Calculated properties

Zn<sub>4</sub>SeS<sub>3</sub> (space group P-43m), In<sub>Zn</sub> defect, 1 in 16 by DFT-PBEsol => net spin magnetic moment per cell 0.926 μB, maximum atom-resolved spin moment 0.147 μB